Computed values

Q: What does r2SCAN+rVV10 give for tetragonal strontium hydride chloride (001) with an α-Ti3SiC2(0001) overlayer?
A: The shortest interatomic distance across the interface is 2.55 Å and the dipole-induced potential shift at the interface is 2.13 eV.

Q: What does r²SCAN give for lanthanum hexaboride/silicon(100)?
A: The interfacial energy per unit area (γ_int) is 1.55 J m-2.